Calculated properties

Formula	Symmetry	System	Method	Remark	Result
rhombohedral YGaH<sub>6</sub>	R-3m, no. 166	-	DFT-LDA	-	lowest q = 0 optical phonon frequency ν<sub>opt</sub> (minus sign if imaginary) 143.0 cm-1
Sc3TlIn2Te6	C2/m	-	PET-OMat-S (machine-learned potential)	-	K<sub>0</sub> 32 GPa
orthorhombic WNbCSi	Pmm2, no. 25	with the lattice vectors of WMoCSi	r²SCAN	-	computed band gap E<sub>g</sub> 0.0 eV
cubic Cs<sub>3</sub>SO<sub>4</sub>H	P-43m, no. 215	-	B1WC	-	computed minimum vertical band gap 4.222 eV
orthorhombic Ta<sub>2</sub>VSi<sub>6</sub>	C222, no. 21	-	PET-OMat-S (machine-learned potential)	-	Voigt–Reuss–Hill shear modulus 128.5 GPa; E<sub>Hill</sub> 311.4 GPa; Poisson's ratio (Hill) 0.211; polycrystalline longitudinal sound velocity 6.798 km s⁻¹; polycrystalline transverse sound velocity 4.113 km s⁻¹; Debye temperature (elastic) 560.0 K
rhombohedral MgZn<sub>4</sub>Se<sub>5</sub>	R3m, no. 160	-	r²SCAN	-	D<sub>calc</sub> 4.828 g cm⁻³; average nearest-neighbour interatomic distance 2.461 Å; length of lattice vector a 4.042 Å; unit-cell edge length c 49.65 Å; mean Se-site bond distance (CN = 4) 2.478 Å
monoclinic Zr<sub>2</sub>TiSSe<sub>5</sub>	Cm, no. 8	at 1 GPa	r2SCAN+D3(BJ)	-	length of lattice vector a 13.55 Å; lattice parameter b 3.673 Å; unit-cell edge length c 8.693 Å; D<sub>calc</sub> 5.227 g cm⁻³; average nearest-neighbour interatomic distance 2.569 Å; shortest S–neighbor distance in the first coordination shell 2.425 Å
tetragonal TaWSi<sub>2</sub>As<sub>2</sub>	P4mm, no. 99	-	HISS	-	mean atomic volume 15 Å^3/atom
Pt2CuGa	Pmmm	-	TM	-	computed band gap E<sub>g</sub> 0.0 eV
Ta6Cd3Ag	Amm2	-	GGA-PBEsol	-	formation enthalpy 0.2 eV/atom
cubic NiCuZnAl	F-43m, no. 216	-	GGA-PBEsol	-	mean atomic volume 12 Å^3/atom
trigonal SiGe<sub>4</sub>C	P3m1, no. 156	+0.75% [1-100] uniaxial strain	DFT-LDA	without LO-TO splitting	highest optical phonon frequency at Γ 652 cm-1
hexagonal Te<sub>2</sub>Se	P6<sub>3</sub>mc, no. 186	at 1.5 GPa	rVV10	-	lowest q = 0 optical phonon frequency ν<sub>opt</sub> (minus sign if imaginary) 26.78 cm-1
IrNi5	Cmmm	-0.75% biaxial strain in the (010) plane	SevenNet-l3i5 (machine-learned potential)	-	energy relative to the unstrained structure 0.942 meV per atom; average in-plane normal stress (+ tensile, − compressive) -1.800 GPa
rhombohedral CsOsF<sub>6</sub>	R-3m, no. 166	under +3.6% shear between [1-100] and [11-20]	r2SCAN+D3(BJ)	-	largest on-site spin moment 1.669 μ_B; energy relative to the unstrained structure 0.836 meV per atom; τ<sub>shear</sub> 0.413 GPa
hexagonal NaLuO<sub>2</sub>	P6<sub>3</sub>/mmc, no. 194	-	PET-OMAD-S (machine-learned potential)	-	lowest q = 0 optical phonon frequency ν<sub>opt</sub> (minus sign if imaginary) 49.85 cm-1
Ga2AlInAs3Sb	Cm	+2% biaxial strain in the (100) plane	GGA-PBEsol	-	energy relative to the unstrained structure 7.994 meV per atom; average in-plane normal stress (+ tensile, − compressive) 2.431 GPa
orthorhombic CaAg<sub>3</sub>Ga<sub>2</sub>	Cmmm, no. 65	(001)-plane biaxial strain: -1%	r2SCAN-L	-	mean atomic volume 20 Å^3/atom
rhombohedral Mg<sub>2</sub>Sc<sub>3</sub>AlO<sub>8</sub>	R-3m, no. 166	-	GGA-PBEsol	-	K<sub>0</sub> 159 GPa
monoclinic InAlSe<sub>3</sub>	C2/m, no. 12	at 3 GPa	HSE06+D3(BJ)	-	computed band gap E<sub>g</sub> 1.2 eV
RbMgAuSe2	P2/c	-	optB86b-vdW	-	formation enthalpy -1.0 eV/atom
rhombohedral Nb<sub>3</sub>Mo<sub>4</sub>	R3m, no. 160	-	GGA-PBEsol	-	mean atomic volume 16 Å^3/atom
Hf3Si3N8	R-3m	-	MACE-MPA-0 (machine-learned potential)	-	K<sub>0</sub> 207 GPa
monoclinic YIn<sub>2</sub>GaN<sub>4</sub>	Pm, no. 6	-	GGA-PBEsol	-	K<sub>0</sub> 137 GPa